| crystal | symmetry | system | functional | theoretical bandgap energy [eV] |
|---|---|---|---|---|
| CeNF | No. 166 | - | r²SCAN | 1.14 |
| LaAlSe3 | No. 221 | - | LDA | 0.00 |
| HfZrTi2S4Se4 | No. 12 | at 3 GPa | HISS | 0.59 |
| Ti8Co6PdPt | P2/m | - | TM | 0.00 |
| Ti4AlCN2 | P-6m2 | - | mBEEF | 0.00 |
| C5H8F4N2O | No. 15 | - | TM | 4.46 |
| Ti4RuAlC2 | No. 187 | on the lattice of Zr4RuAlC2 | MS1 | 0.00 |
| RbSiO | I4/mmm | - | HSE | 0.00 |
| Hf3Pb3C4Ge2 | No. 25 | - | HSE | 0.00 |
| Li2PbSnS2Se2 | No. 3 | +1.5% biaxial strain in the (001) plane | TASK | 2.84 |
| Ti5In4 | No. 139 | +2.25% shear strain between [100] and [001] | r²SCAN | 0.00 |
| C3H5N3O8 | Cmc21 | - | r2SCAN+D3(BJ) | 4.08 |
| ZrTaMo6 | No. 38 | - | HSE | 0.00 |
| ScZrBi | No. 129 | - | vdW-DF3-opt2 | 0.00 |
| CrAs3Se6S2 | No. 12 | - | HSE | 0.00 |
| Ba2Mg2As2O | No. 139 | - | MS-PBEl | 0.59 |